Calculated properties

cubic Sc₂O₃, H at an interstitial site, net magnetization 0 μB (q = +1), 1 μB (q = 0)
functional: DD-r2SCAN
remark: one charge is never the lowest (negative U)
ε(+1/0) − Ev: 5.84 eV
Ec − ε(+1/0): 0.87 eV

Ge₄SeS₃ (space group P1̄), C incorporated on the Ge sublattice, ordered alloy, Wyckoff 2i, site coordination 2 S + 1 Se, d_avg = 2.47 Å
functional: DD-RSH-CAM
ε(+2/+1) − Ev: 0.34 eV
Ec − ε(+2/+1): 1.24 eV
ε(+1/0) − Ev: 0.77 eV
Ec − ε(+1/0): 0.80 eV
ε(0/-1) − Ev: 1.03 eV
Ec − ε(0/-1): 0.54 eV

indium aluminum phosphide (InAl₃P₄) (space group P4̄3m), C at an interstitial site, atomically ordered alloy
functional: G0W0@r2SCAN + r2SCAN relaxation energies
remark: a lower state may be missing; a charge may not be stable; the host's gap may be too narrow; not converged with the cell's size; not checked against measurements
ε(+2/+1) − Ev: 0.41 eV
ε(+1/0) − Ev: 1.51 eV
ε(0/-1) − Ev: 1.85 eV

baddeleyite (ZrO₂), Ge incorporated on the Zr sublattice next to La incorporated on the Zr sublattice, charge-state-specific ground-state geometry
functional: HSE06 hybrid DFT
remark: the pair may not be bound; its two charges lie on unlike sites or axes; not checked against measurements
ε(-1/-3) − Ev: 4.19 eV
pressure dependence of the (-1/-3) level above EV, d(ET − EV)/dP: 54 meV/GPa
∂(E_CBM − ε(-1/-3))/∂P: -57 meV/GPa

magnesium zinc selenide (MgZn₃Se₄) (space group P4̄3m), Ti incorporated on the Mg sublattice, atomically ordered alloy
functional: G0W0@r2SCAN + r2SCAN relaxation energies
remark: less sure for a partly filled d or f shell; the host's gap may be too narrow; not converged with the cell's size; not checked against measurements
ε(+2/+1) − Ev: 1.15 eV

Al₇BN₈ (space group Cm), Ba incorporated on the B sublattice, atomically ordered alloy
functional: DD-RSH-CAM
remark: not converged with the cell's size; this method missed its lab check
ε(+3/+2) − Ev: 0.54 eV
Ec − ε(+3/+2): 5.35 eV
ε(0/-1) − Ev: 1.44 eV
Ec − ε(0/-1): 4.46 eV

magnesium cadmium telluride (Mg₃CdTe₄) (space group P4̄3m), Ge incorporated on the Cd sublattice, atomically ordered alloy
functional: HSE06 hybrid DFT
remark: spin-orbit coupling matters here, and is left out; the host's gap may be too narrow
ε(+2/+1) − Ev: 0.65 eV
Ec − ε(+2/+1): 2.10 eV
ε(+1/0) − Ev: 1.04 eV
Ec − ε(+1/0): 1.71 eV

beta-Si3N4 (space group P63/m), Mg on Si's site next to interstitial H, in its lowest form at each charge
functional: DD-r2SCAN
remark: not checked against measurements
ε(0/-1) − Ev: 1.29 eV
pressure dependence of the (0/-1) level above EV, d(ET − EV)/dP: 0 meV/GPa
∂(E_CBM − ε(0/-1))/∂P: 14 meV/GPa

beta-Ga₂O₃ (space group C2/m), N incorporated on the O sublattice next to an O vacancy, on O bonded to 3 Ga at 1.91 Å on average and O bonded to 4 Ga at 2.01 Å on average, magnetization 1 μB per cell at charge 0 and 0 μB per cell at charge -1, not the lowest-energy form at charge -1
functional: HISS
remark: one charge is never the lowest (negative U); this method missed its lab check
ε(0/-1) − Ev: 4.11 eV
Ec − ε(0/-1): 1.28 eV

low quartz (SiO₂), Mg incorporated on the Si sublattice next to Li at an interstitial site, net magnetization 1 μB (q = 0), 0 μB (q = -1)
functional: r2SCAN meta-GGA
remark: this method missed its lab check
ε(0/-1) − Ev: 1.32 eV
Ec − ε(0/-1): 5.29 eV

cristobalite-like GeSe₂ (space group I4̄2d), Pb incorporated on the Ge sublattice
functional: r2SCAN+rVV10 with HSE06 band edges
remark: spin-orbit coupling matters here, and is left out
ε(0/-2) − Ev: 1.56 eV
Ec − ε(0/-2): 0.81 eV

hafnium zirconium oxide (HfZrO₄) (space group P2₁), Pt incorporated on the Hf sublattice, atomically ordered alloy
functional: HSE06 hybrid DFT
remark: spin-orbit coupling matters here, and is left out; less sure for a partly filled d or f shell; a charge may not be stable; the host's gap may be too narrow
ε(0/-1) − Ev: 2.88 eV
Ec − ε(0/-1): 2.85 eV
ε(-1/-2) − Ev: 3.10 eV
Ec − ε(-1/-2): 2.64 eV

cubic SrTiO₃, Pb incorporated on the Ti sublattice
functional: DD-RSH-CAM
remark: spin-orbit coupling matters here, and is left out
ε(0/-2) − Ev: 3.63 eV
Ec − ε(0/-2): 0.63 eV

hafnium oxide (HfO₂) (space group Pca2₁), Sr incorporated on the Hf sublattice, net magnetization 1 μB (q = +1), 0 μB (q = 0)
functional: r2SCAN meta-GGA
remark: the same atoms are lower as another defect; this method missed its lab check
ε(+1/0) − Ev: 0.08 eV
Ec − ε(+1/0): 4.85 eV

zircon-type ZrSiO₄, P incorporated on the O sublattice
functional: HSE06 hybrid DFT
remark: the host's gap may be too narrow; not checked against measurements
ε(0/-1) − Ev: 3.91 eV
Ec − ε(0/-1): 2.55 eV

Ni_i in amorphous Zn₂SiO₄, most stable site in each amorphous cell, cell-averaged
functional: r2SCAN meta-GGA
remark: not checked against measurements; a learned potential made the glass
ε(+2/+1) − Ev: 2.09 eV